r²SCAN+U+rVV10 run on Mn(SO₄)₂ (C2/m, #12) finished: K/G = 1.80, longitudinal elastic wave velocity (v_l) = 3.74 km s⁻¹, S-wave velocity V_S = 2.11 km s⁻¹, Debye velocity = 2.35 km s⁻¹, Debye temperature θ_D = 303 K, minimum lattice thermal conductivity = 0.83 W/mK
r2SCAN meta-GGA run on BaSrBiSbO₆ (R3, #146) finished: band-gap shift per unit pressure = 22.3 meV/GPa, computed volumetric deformation potential of the energy gap = -2.87 eV, computed rate of change of the minimum vertical gap with the natural logarithm of volume = -4.03 eV, bulk modulus = 129 GPa
r²SCAN+rVV10 run on C₂H₅N₅ (P2₁/c, #14) finished: m_e* = 1.90 m0
r²SCAN+rVV10 run on LaMgBi2 (P4/mmm) finished: ρλ figure of merit along the worst transport axis = 17.2 ×10⁻¹⁶ Ω m²